Calculated properties

compound; symmetry; theory; r²SCAN bandgap including SOC [eV]
monoclinic Cu₂HfTe₂S; C2/m, no. 12; r²SCAN + spin-orbit coupling; 0.48
tetragonal Cs₄InCl₅; I4, no. 79; r²SCAN + spin-orbit coupling; 3.92